DFT results

Within r²SCAN, monoclinic YSc3Zr2N6 (C2/m) is found to have an imaginary part of the dielectric constant due to interband transitions at 0.5 eV of 8.4, an imaginary part of the dielectric constant due to interband transitions at 0.75 eV of 3.8, an imaginary part of the dielectric constant due to interband transitions at 1 eV of 1.5, an imaginary part of the dielectric constant due to interband transitions at 1.25 eV of 0.82, an imaginary part of the dielectric constant due to interband transitions at 1.5 eV of 0.53 and an imaginary part of the dielectric constant due to interband transitions at 2 eV of 0.29.

Within r²SCAN, rhombohedral HfZrCN (R3m) is found to have an imaginary part of the dielectric constant due to interband transitions at 3 eV of 4.8 and an imaginary part of the dielectric constant due to interband transitions at 5 eV of 7.7.

Y3Cu4Zn4 (Immm) was studied in r²SCAN, where its imaginary part of the dielectric constant due to interband transitions at 0.5 eV equals 112, its imaginary part of the dielectric constant due to interband transitions at 0.75 eV equals 61, its imaginary part of the dielectric constant due to interband transitions at 1 eV equals 38, its imaginary part of the dielectric constant due to interband transitions at 1.25 eV equals 31, its imaginary part of the dielectric constant due to interband transitions at 1.5 eV equals 23 and its imaginary part of the dielectric constant due to interband transitions at 2 eV equals 13.

orthorhombic Ag6Au5In (Immm) was studied in r²SCAN, where its imaginary part of the dielectric constant due to interband transitions at 3 eV equals 4.3 and its imaginary part of the dielectric constant due to interband transitions at 5 eV equals 4.1.

Within r²SCAN, orthorhombic Zr3Ru (Immm) is found to have an imaginary part of the dielectric constant due to interband transitions at 0.5 eV of 58, an imaginary part of the dielectric constant due to interband transitions at 0.75 eV of 44, an imaginary part of the dielectric constant due to interband transitions at 1 eV of 41, an imaginary part of the dielectric constant due to interband transitions at 1.25 eV of 33, an imaginary part of the dielectric constant due to interband transitions at 1.5 eV of 29 and an imaginary part of the dielectric constant due to interband transitions at 2 eV of 26.

Within r²SCAN, tetragonal Ta4CoAl (P4/mcc) is found to have an imaginary part of the dielectric constant due to interband transitions at 3 eV of 16 and an imaginary part of the dielectric constant due to interband transitions at 5 eV of 12.

Within r²SCAN, tetragonal Sc2AuZn (P4/mmm) is found to have an imaginary part of the dielectric constant due to interband transitions at 3 eV of 9.2 and an imaginary part of the dielectric constant due to interband transitions at 5 eV of 7.2.

tetragonal Zr2Rh5AlB2 (P4/mbm) was studied in r²SCAN, where its imaginary part of the dielectric constant due to interband transitions at 3 eV equals 16 and its imaginary part of the dielectric constant due to interband transitions at 5 eV equals 13.

Within r²SCAN, hexagonal Hf2PtP2 (P63/mmc) is found to have an imaginary part of the dielectric constant due to interband transitions at 0.5 eV of 32, an imaginary part of the dielectric constant due to interband transitions at 0.75 eV of 36, an imaginary part of the dielectric constant due to interband transitions at 1 eV of 32, an imaginary part of the dielectric constant due to interband transitions at 1.25 eV of 30, an imaginary part of the dielectric constant due to interband transitions at 1.5 eV of 25 and an imaginary part of the dielectric constant due to interband transitions at 2 eV of 21.

Within r²SCAN, Sr2AgZn7 (P-4m2) is found to have an imaginary part of the dielectric constant due to interband transitions at 0.5 eV of 87, an imaginary part of the dielectric constant due to interband transitions at 0.75 eV of 46, an imaginary part of the dielectric constant due to interband transitions at 1 eV of 32, an imaginary part of the dielectric constant due to interband transitions at 1.25 eV of 25, an imaginary part of the dielectric constant due to interband transitions at 1.5 eV of 22 and an imaginary part of the dielectric constant due to interband transitions at 2 eV of 11.

tetragonal La2RuIr3As4 (P-4m2) was studied in r²SCAN, where its imaginary part of the dielectric constant due to interband transitions at 3 eV equals 12 and its imaginary part of the dielectric constant due to interband transitions at 5 eV equals 10.

orthorhombic ZrAgZn2 (Cmcm) was studied in r²SCAN, where its imaginary part of the dielectric constant due to interband transitions at 0.5 eV equals 51, its imaginary part of the dielectric constant due to interband transitions at 0.75 eV equals 44, its imaginary part of the dielectric constant due to interband transitions at 1 eV equals 34, its imaginary part of the dielectric constant due to interband transitions at 1.25 eV equals 26, its imaginary part of the dielectric constant due to interband transitions at 1.5 eV equals 24 and its imaginary part of the dielectric constant due to interband transitions at 2 eV equals 19.

monoclinic Mg4Ag3Ga2 (C2/m) was studied in r²SCAN, where its imaginary part of the dielectric constant due to interband transitions at 3 eV equals 8.7 and its imaginary part of the dielectric constant due to interband transitions at 5 eV equals 2.3.

Within r²SCAN, MnCuAu2 (P4/mmm) is found to have an imaginary part of the dielectric constant due to interband transitions at 3 eV of 9.9 and an imaginary part of the dielectric constant due to interband transitions at 5 eV of 4.6.

Rh4Ir5Pt (C2/m) was studied in r²SCAN, where its imaginary part of the dielectric constant due to interband transitions at 3 eV equals 16 and its imaginary part of the dielectric constant due to interband transitions at 5 eV equals 4.4.

BaAgCd2 (Cmcm) was studied in r²SCAN, where its imaginary part of the dielectric constant due to interband transitions at 0.5 eV equals 51, its imaginary part of the dielectric constant due to interband transitions at 0.75 eV equals 32, its imaginary part of the dielectric constant due to interband transitions at 1 eV equals 34, its imaginary part of the dielectric constant due to interband transitions at 1.25 eV equals 31, its imaginary part of the dielectric constant due to interband transitions at 1.5 eV equals 22 and its imaginary part of the dielectric constant due to interband transitions at 2 eV equals 16.

Y6CO5 (C2/m) was studied in r²SCAN, where its imaginary part of the dielectric constant due to interband transitions at 3 eV equals 1.5 and its imaginary part of the dielectric constant due to interband transitions at 5 eV equals 2.0.

Within r²SCAN, hexagonal Pd2CuZn3Ga3 (P-62m) is found to have an imaginary part of the dielectric constant due to interband transitions at 0.5 eV of 114, an imaginary part of the dielectric constant due to interband transitions at 0.75 eV of 62, an imaginary part of the dielectric constant due to interband transitions at 1 eV of 35, an imaginary part of the dielectric constant due to interband transitions at 1.25 eV of 32, an imaginary part of the dielectric constant due to interband transitions at 1.5 eV of 35 and an imaginary part of the dielectric constant due to interband transitions at 2 eV of 25.

Within r²SCAN, hexagonal LaNi4Al6 (P-6m2) is found to have an imaginary part of the dielectric constant due to interband transitions at 0.5 eV of 106, an imaginary part of the dielectric constant due to interband transitions at 0.75 eV of 53, an imaginary part of the dielectric constant due to interband transitions at 1 eV of 25, an imaginary part of the dielectric constant due to interband transitions at 1.25 eV of 26, an imaginary part of the dielectric constant due to interband transitions at 1.5 eV of 22 and an imaginary part of the dielectric constant due to interband transitions at 2 eV of 19.

Within r²SCAN, tetragonal VMo14Cr (P4/mmm) is found to have an imaginary part of the dielectric constant due to interband transitions at 0.5 eV of 35, an imaginary part of the dielectric constant due to interband transitions at 0.75 eV of 24, an imaginary part of the dielectric constant due to interband transitions at 1 eV of 24, an imaginary part of the dielectric constant due to interband transitions at 1.25 eV of 26, an imaginary part of the dielectric constant due to interband transitions at 1.5 eV of 32 and an imaginary part of the dielectric constant due to interband transitions at 2 eV of 31.

A-site-ordered perovskite AgCu3V4O12 was studied in r²SCAN, where its imaginary part of the dielectric constant due to interband transitions at 3 eV equals 5.9 and its imaginary part of the dielectric constant due to interband transitions at 5 eV equals 6.0.

Within r²SCAN, rhombohedral Li2BaMg2Si2 (R-3m) is found to have an imaginary part of the dielectric constant due to interband transitions at 3 eV of 17 and an imaginary part of the dielectric constant due to interband transitions at 5 eV of 5.7.

orthorhombic Pd6Ag5Bi (Cmmm) was studied in r²SCAN, where its imaginary part of the dielectric constant due to interband transitions at 3 eV equals 9.0 and its imaginary part of the dielectric constant due to interband transitions at 5 eV equals 5.0.

tetragonal Sr2PtZn3Al4 (P-4m2) was studied in r²SCAN, where its imaginary part of the dielectric constant due to interband transitions at 3 eV equals 9.9 and its imaginary part of the dielectric constant due to interband transitions at 5 eV equals 5.0.

tetragonal Cu12Al3Ge (P4/mmm) was studied in r²SCAN, where its imaginary part of the dielectric constant due to interband transitions at 3 eV equals 10 and its imaginary part of the dielectric constant due to interband transitions at 5 eV equals 6.8.

Within r²SCAN, Mg8Pt (I4/mmm) is found to have an imaginary part of the dielectric constant due to interband transitions at 0.5 eV of 117, an imaginary part of the dielectric constant due to interband transitions at 0.75 eV of 67, an imaginary part of the dielectric constant due to interband transitions at 1 eV of 49, an imaginary part of the dielectric constant due to interband transitions at 1.25 eV of 33, an imaginary part of the dielectric constant due to interband transitions at 1.5 eV of 33 and an imaginary part of the dielectric constant due to interband transitions at 2 eV of 20.

orthorhombic TiNiIrPt (Pmmm) was studied in r²SCAN, where its imaginary part of the dielectric constant due to interband transitions at 3 eV equals 32 and its imaginary part of the dielectric constant due to interband transitions at 5 eV equals 6.7.

Within r²SCAN, tetragonal PbAm2O2 (I4/mmm) is found to have an imaginary part of the dielectric constant due to interband transitions at 3 eV of 1.5 and an imaginary part of the dielectric constant due to interband transitions at 5 eV of 5.0.

Within r²SCAN, hexagonal Ta2Fe3Rh (P63/mmc) is found to have an imaginary part of the dielectric constant due to interband transitions at 0.5 eV of 119, an imaginary part of the dielectric constant due to interband transitions at 0.75 eV of 88, an imaginary part of the dielectric constant due to interband transitions at 1 eV of 54, an imaginary part of the dielectric constant due to interband transitions at 1.25 eV of 45, an imaginary part of the dielectric constant due to interband transitions at 1.5 eV of 36 and an imaginary part of the dielectric constant due to interband transitions at 2 eV of 29.

Ca2Pd4Ga3 (Cmce) was studied in r²SCAN, where its imaginary part of the dielectric constant due to interband transitions at 0.5 eV equals 106, its imaginary part of the dielectric constant due to interband transitions at 0.75 eV equals 67, its imaginary part of the dielectric constant due to interband transitions at 1 eV equals 38, its imaginary part of the dielectric constant due to interband transitions at 1.25 eV equals 28, its imaginary part of the dielectric constant due to interband transitions at 1.5 eV equals 22 and its imaginary part of the dielectric constant due to interband transitions at 2 eV equals 13.

orthorhombic Mg2Au8In (Immm) was studied in r²SCAN, where its imaginary part of the dielectric constant due to interband transitions at 0.5 eV equals 92, its imaginary part of the dielectric constant due to interband transitions at 0.75 eV equals 101, its imaginary part of the dielectric constant due to interband transitions at 1 eV equals 52, its imaginary part of the dielectric constant due to interband transitions at 1.25 eV equals 33, its imaginary part of the dielectric constant due to interband transitions at 1.5 eV equals 21 and its imaginary part of the dielectric constant due to interband transitions at 2 eV equals 12.

Within r²SCAN, tetragonal Ba2AgIn3Al4 (P-4m2) is found to have an imaginary part of the dielectric constant due to interband transitions at 0.5 eV of 50, an imaginary part of the dielectric constant due to interband transitions at 0.75 eV of 30, an imaginary part of the dielectric constant due to interband transitions at 1 eV of 24, an imaginary part of the dielectric constant due to interband transitions at 1.25 eV of 18, an imaginary part of the dielectric constant due to interband transitions at 1.5 eV of 20 and an imaginary part of the dielectric constant due to interband transitions at 2 eV of 29.